Formula  Space group  Case  Theory  Result
Rh₃Sn  Pm3̄m  -  MACE-MPA-0 (machine-learned potential)  volume 15 Å³/atom
Mg₂YCo₂  I4/mmm  -  HSE06  calculated band gap 0.0 eV
Ag4C2S3O3  Pm  -  LDA  mean electron mass 0.80 m_e
Na₂MgSnSe₄  I4̄  under an applied pressure of 1 GPa  AM05  volume 28 Å³/atom
TiIrRhGa  I4̄m2  -  HSE06  density of states within about 0.2 eV of the Fermi level 0.206 states/eV per atom; mean Fermi velocity 8.352 10⁵ m/s
WSe₃ (tungsten triselenide)  Im3̄  -2% isotropic strain within the (001) plane  HISS  energy relative to the unstrained cell -6.734 meV/atom; mean in-plane stress, positive in tension -2.088 GPa
BaYZnAg3  Cc  -  r²SCAN  density 6.777 g/cm³; mean distance to the nearest neighbour 2.829 Å; lattice constant a 9.209 Å; lattice constant b 8.419 Å; lattice constant c 8.885 Å; β of the conventional cell 118.9 °
Ti₂InZn  P4/mmm  -  GGA-PBEsol  lowest optical phonon at the zone centre (negative if imaginary) 105.3 cm⁻¹; resistivity from phonons at 300 K (in the basal plane) 25.45 μΩ cm; resistivity from phonons at 300 K (along c) 70.74 μΩ cm; electron-phonon coupling constant λ 0.311; electrons' mean free path at 300 K 4.041 nm